Within LDA, Mn2CsP2 (I4/mmm, #139) ((001) biaxial strain, ε = -1.6%) is found to have a net spin moment of 0.71 μ_B/atom.
An isolated sheet of PtTe2 was studied in PBE, where its mean nearest-neighbour distance equals 2.716 angstrom, its thickness d from the bottommost to the topmost atom equals 2.797 angstrom, its unit-cell edge length a equals 4.033 angstrom and its average Te-site bond length (3 nearest neighbors) equals 2.716 angstrom.
TlCe3 (Pm-3m, #221) was studied in SevenNet-l3i5 (machine-learned potential), where its atomic volume equals 28.1 Å3/atom.
An isolated sheet of MoS2 (biaxial in-plane strain ε = +2.4%) was studied in LDA (remark: without LO-TO splitting), where its highest Γ-point phonon frequency equals 466 cm⁻¹.
Within PBE, HfN (P6_3/mmc, #194) is found to have a density of states within about 0.2 eV of the Fermi energy of 0.254 states/eV per atom.
ordered ScGa0.5Al0.5O3 (P-6m2, #187) ((11-20) in-plane biaxial strain of -3.6%, no out-of-plane cell relaxation) was studied in PBEsol, where its average in-plane normal stress (+ tensile, − compressive) equals -18.77 GPa.
ordered Ba0.5Ca0.5SnO3 (Pm, #6) was studied in MACE-MPA-0 (machine-learned potential), where its softest optical mode frequency at q = 0 (negative if unstable) equals -74.61 cm⁻¹.
PbCdO2 (P4mm, #99) was studied in HSE06@PBE, where its calculated energy band gap equals 2.50 eV.
Within PBE, GaMg4Ni5 (P4/m, #83) is found to have an atomic volume of 13.8 Å3/atom.
CoIrRu (P3m1, #156) was studied in revPBE, where its net spin moment equals 0.00 μ_B/atom.
GeHfO3 (Amm2) was studied in SevenNet-0 (machine-learned potential), where its formation energy equals -2.47 eV atom⁻¹.
Within PBE, Li2Zn (I4/mmm) is found to have an atomic volume of 16.5 Å3/atom.